Simulation summary

compound  space group  system  method  remark  result
CeCuHf2N4  Cmcm  biaxial ε_∥ = +0.8%, (001) plane  DFT (r2SCAN)  -  density of states within about 0.4 eV of the Fermi level 0.326 states/eV per atom; spin polarisation near the Fermi level 75.21 %; largest spin moment on one atom 0.640 μB; energy relative to the unstrained cell 2.335 meV/atom; mean in-plane stress, positive in tension 3.807 GPa
Ba4AgAu2Bi  R3m  R3m ordered phase, 25% dissimilar pairs  HSE12s  -  density of states within about 0.4 eV of the Fermi level 0.538 states/eV per atom
Ba4MnCuSi6  Fmm2  -  AM05  not the ground state  density of states within about 0.4 eV of the Fermi level 0.554 states/eV per atom; spin polarisation near the Fermi level -25.09 %; largest spin moment on one atom 3.667 μB
Hf3Co6B3Si2Ge  Fmm2  biaxial ε_∥ = -1.5%, (001) plane  hybrid DFT (HSE06)  -  density of states within about 0.4 eV of the Fermi level 0.264 states/eV per atom; energy relative to the unstrained cell 7.180 meV/atom; mean in-plane stress, positive in tension -6.661 GPa
BaMoAsO6  P-31c  -  DFT-PBEsol  -  density of states within about 0.4 eV of the Fermi level 0.197 states/eV per atom; spin polarisation near the Fermi level 1.93 %; largest spin moment on one atom 0.097 μB
Ga6N3P2As  Pmm2  -  PBEsol+D3(BJ)  -  density of states within about 0.4 eV of the Fermi level 0.062 states/eV per atom
BaAlAsPO8  P3m1  sheared by +1.8% between the [1-100] and [0001] axes  AM05  -  density of states within about 0.4 eV of the Fermi level 0.528 states/eV per atom
Zr4Ag3Pd5Sn4  P-43m  -  DFT-PBEsol  -  density of states within about 0.4 eV of the Fermi level 0.349 states/eV per atom
TaNb2Mo2W6  Cm  -  r2SCAN+SOC  -  density of states within about 0.4 eV of the Fermi level 0.421 states/eV per atom
TiVNb2S8  P-3m1  -  r2SCAN+D3(BJ)  -  density of states within about 0.4 eV of the Fermi level 0.476 states/eV per atom; spin polarisation near the Fermi level 30.71 %; largest spin moment on one atom 1.208 μB
V5Rh6Ni  Immm  uniaxially strained by -3% along [100]  hybrid DFT (HSE06)  -  density of states within about 0.4 eV of the Fermi level 0.571 states/eV per atom; energy relative to the unstrained cell 6.788 meV/atom; uniaxial stress, positive in tension -5.073 GPa
CaGaGe  P63/mmc  -  DFT (r2SCAN)  -  density of states within about 0.4 eV of the Fermi level 0.224 states/eV per atom